Calculated properties

transition-state theory on r2SCAN+rVV10 run on clean W(110) surface, reaction [CH3S]* + HfCl4 → Cl* + [CH3S]HfCl3 at a full inhibitor layer of methanethiol (bound by MeSH → CH3S* + ½ H2; 8.1 per nm²), less one molecule per cell,, in-plane cell area 1.48 nm², pressure of the gas 10 Pa (remark: not checked against measurements; a lower path may exist; the reference layer relaxed to a lower form; with estimated vibrations) finished: Arrhenius activation energy for reaction from the adsorbed state (250 °C) = 1.16 eV, log10(ν / s⁻¹) of the reaction out of the adsorbed state at 250 °C = 11.3, decadic logarithm of the rate coefficient in s⁻¹ for reaction out of the adsorbed state at 250 °C = 0.1, log10 of the reactive uptake coefficient at 250 °C = -13.3
transition-state theory on r2SCAN+rVV10 run on clean Ru(0001) surface, reaction HfI4 → HfI4* (between the inhibitors) at a full inhibitor layer of 3-hexyne (bound by hexyne → C6H9* + ½ H2; 3.2 per nm²), less one molecule per cell,, in-plane cell area 1.57 nm², pressure of the gas 10 Pa (remark: not checked against measurements; from a constrained structure, not a true saddle; the inhibitors move aside, over an unknown barrier; the top may be a constrained point on the way into the layer; with estimated vibrations) finished: Arrhenius activation energy for reaction from the adsorbed state (250 °C) = 0.37 eV, log10(ν / s⁻¹) of the reaction out of the adsorbed state at 250 °C = 13.4, decadic logarithm of the rate coefficient in s⁻¹ for reaction out of the adsorbed state at 250 °C = 9.8, log10 of the backward rate constant (s⁻¹) at 250 °C = -16.0, log10 of the reactive uptake coefficient at 250 °C = -3.7
transition-state theory on r2SCAN+rVV10 run on a-SiO2 with a surface OH coverage of 4.1 per nm², reaction O-H* + MoO2Cl2 → O-MoO2Cl* + HCl at a full inhibitor layer of (diethylamino)trimethylsilane (bound by SiMe3(NEt2) + H* → SiC3H9* + C4H11N; 2.8 per nm²), in-plane cell area 1.45 nm², pressure of the gas 10 Pa (remark: not checked against measurements; one patch of a glass that a learned potential made; the slab has a lower form; with estimated vibrations) finished: Arrhenius activation energy for reaction from the adsorbed state (400 °C) = 1.05 eV, log10(ν / s⁻¹) of the reaction out of the adsorbed state at 400 °C = 11.4, decadic logarithm of the rate coefficient in s⁻¹ for reaction out of the adsorbed state at 400 °C = 3.5, log10 of the backward rate constant (s⁻¹) at 400 °C = 8.1, log10 of the reactive uptake coefficient at 400 °C = -10.5
transition-state theory on rev-vdW-DF2//r2SCAN+rVV10 run on clean Mo(110) surface, reaction AlEt3 → AlEt2* + Et* (AlEt3 = triethylaluminium) at a full inhibitor layer of aniline (bound by aniline → C6H6N* + ½ H2; 2.6 per nm²), less one molecule per cell,, in-plane cell area 1.54 nm², pressure of the gas 10 Pa (remark: not checked against measurements; an unconfirmed saddle; with estimated vibrations) finished: Arrhenius activation energy for reaction from the adsorbed state (250 °C) = 0.44 eV, decadic logarithm of the rate coefficient in s⁻¹ for reaction out of the adsorbed state at 250 °C = 8.8, log10 of the backward rate constant (s⁻¹) at 250 °C = 9.3, log10 of the forward rate per site in s⁻¹ at 250 °C, ignoring the reverse reaction = 4.3
transition-state theory on HSE06-D3(BJ)//r2SCAN+rVV10 run on a-HfO2 with a surface OH coverage of 6.7 per nm², reaction Ru(tmm)(CO)3 → Ru(tmm)(CO)2* + CO (Ru(tmm)(CO)3 = tricarbonyl(trimethylenemethane)ruthenium) at a full inhibitor layer of bis(dimethylamino)dimethylsilane (bound by SiMe2(NMe2)2 + H* → SiC4H12N* + C2H7N; 1.7 per nm²), less one molecule per cell,, in-plane cell area 1.19 nm², pressure of the gas 10 Pa (remark: not checked against measurements; a spectator ligand has slipped on or left its metal; one patch of a glass that a learned potential made; with estimated vibrations) finished: Arrhenius activation energy for reaction from the adsorbed state (250 °C) = 1.81 eV, decadic logarithm of the rate coefficient in s⁻¹ for reaction out of the adsorbed state at 250 °C = -4.3, log10 of the backward rate constant (s⁻¹) at 250 °C = 5.0, log10 of the reactive uptake coefficient at 250 °C = -11.4
transition-state theory on r2SCAN+rVV10 run on amorphous Al2O3 with 7.2 OH per nm², reaction WF6 → WF5* + F* at a full inhibitor layer of bis(dimethylamino)dimethylsilane (bound by SiMe2(NMe2)2 + H* → SiC4H12N* + C2H7N; 1.8 per nm²), 1.11 nm² cell, gas at 10 Pa (remark: not checked against measurements; from a constrained structure, not a true saddle; one patch of a glass that a learned potential made; other bonds change too; the slab has a lower form; the top may be a constrained point on the way into the layer; with estimated vibrations) finished: Arrhenius activation energy for reaction from the adsorbed state (400 °C) = 0.23 eV, log10(ν / s⁻¹) of the reaction out of the adsorbed state at 400 °C = 11.8, decadic logarithm of the rate coefficient in s⁻¹ for reaction out of the adsorbed state at 400 °C = 10.1, log10 of the reactive uptake coefficient at 400 °C = -3.6
transition-state theory on r2SCAN+rVV10 run on clean Cu(111) surface, reaction [C6H5S]* + HfCl4 → Cl* + [C6H5S]HfCl3 at a full inhibitor layer of benzenethiol (bound by PhSH → C6H5S* + ½ H2; 5.4 per nm²), in-plane cell area 1.48 nm², pressure of the gas 10 Pa (remark: not checked against measurements; a higher saddle may lie on the way; an inhibitor lifts off the surface, over an unknown barrier; from a constrained structure, not a true saddle; with estimated vibrations) finished: Arrhenius activation energy for reaction from the adsorbed state (250 °C) = 1.26 eV, log10(ν / s⁻¹) of the reaction out of the adsorbed state at 250 °C = 12.7, decadic logarithm of the rate coefficient in s⁻¹ for reaction out of the adsorbed state at 250 °C = 0.6, log10 of the backward rate constant (s⁻¹) at 250 °C = 7.6, log10 of the reactive uptake coefficient at 250 °C = -13.7
transition-state theory on r2SCAN+rVV10 run on pristine (100) surface of TiN, reaction WF6 → WF5* + F* at a full inhibitor layer of aniline (bound by aniline → C6H6N* + ½ H2; 4.5 per nm²), in-plane cell area 1.78 nm², pressure of the gas 10 Pa (remark: not checked against measurements; from a constrained structure, not a true saddle; the top may be a constrained point on the way into the layer; with estimated vibrations) finished: Arrhenius activation energy for reaction from the adsorbed state (400 °C) = 1.34 eV, log10(ν / s⁻¹) of the reaction out of the adsorbed state at 400 °C = 12.2, decadic logarithm of the rate coefficient in s⁻¹ for reaction out of the adsorbed state at 400 °C = 2.2, log10 of the reactive uptake coefficient at 400 °C = -10.1
transition-state theory on rev-vdW-DF2//r2SCAN+rVV10 run on β-Si3N4(0001) with 6.0 OH and 6.0 NH per nm², carrying the product of O-H* + MoF6 → O-MoF5* + HF, reaction MoF5* + H2 → MoHF4* + HF, 1.50 nm² cell, gas at 10 Pa (remark: not checked against measurements; the slab has a lower form) finished: Arrhenius activation energy for reaction from the adsorbed state (250 °C) = 1.43 eV, decadic logarithm of the rate coefficient in s⁻¹ for reaction out of the adsorbed state at 250 °C = -3.9, log10 of the backward rate constant (s⁻¹) at 250 °C = 7.2, k_B T² d ln k_des/dT for the gaseous product at 250 °C = 0.55 eV, log10 k_des (k_des in s⁻¹) for the gaseous product at 250 °C = 10.7, log10 of the reactive uptake coefficient at 250 °C = -17.0
transition-state theory on rev-vdW-DF2//r2SCAN+rVV10 run on amorphous MoO3 with 4.1 OH/nm² (model of the native oxide on Mo), reaction O-H* + MoO2Cl2 → O-MoO2Cl* + HCl at a full inhibitor layer of butylphosphonic acid (bound by BuPO3H2 + OH* → PC4H10O3* + H2O; 3.4 per nm²), less one molecule per cell,, in-plane cell area 1.46 nm², pressure of the gas 10 Pa (remark: not checked against measurements; from a constrained structure, not a true saddle; one patch of a glass that a learned potential made; the products lie above the transition state; the reference layer relaxed to a lower form; with estimated vibrations) finished: Arrhenius activation energy for reaction from the adsorbed state (400 °C) = 0.66 eV, decadic logarithm of the rate coefficient in s⁻¹ for reaction out of the adsorbed state at 400 °C = 8.3, log10 of the reactive uptake coefficient at 400 °C = -5.9
transition-state theory on r2SCAN+rVV10 run on hydroxylated monoclinic ZrO2(-111) facet bearing 4.5 bridging OH groups per square nanometer, reaction O-H* + MoCp2H2 → O-MoH2(C5H5)* + CpH (MoCp2H2 = bis(cyclopentadienyl)dihydridomolybdenum), in-plane cell area 1.33 nm², pressure of the gas 10 Pa (remark: this method missed its lab check on sticking probabilities; includes a rearrangement of the surface) finished: Arrhenius activation energy for reaction from the adsorbed state (250 °C) = 1.45 eV, log10(ν / s⁻¹) of the reaction out of the adsorbed state at 250 °C = 12.6, decadic logarithm of the rate coefficient in s⁻¹ for reaction out of the adsorbed state at 250 °C = -1.4
transition-state theory on HSE06-D3(BJ)//r2SCAN+rVV10 run on a-TiO2 with a surface OH coverage of 4.1 per nm², reaction O-H* + TiCl4 → O-TiCl3* + HCl at a full inhibitor layer of butanethiol (bound by BuSH + OH* → C4H9S* + H2O; 2.7 per nm²), in-plane cell area 1.46 nm², pressure of the gas 10 Pa (remark: not checked against measurements; an unconfirmed saddle; one patch of a glass that a learned potential made; with estimated vibrations) finished: Arrhenius activation energy for reaction from the adsorbed state (250 °C) = 0.94 eV, decadic logarithm of the rate coefficient in s⁻¹ for reaction out of the adsorbed state at 250 °C = 4.0, log10 of the backward rate constant (s⁻¹) at 250 °C = 12.8, log10 of the reactive uptake coefficient at 250 °C = 0.0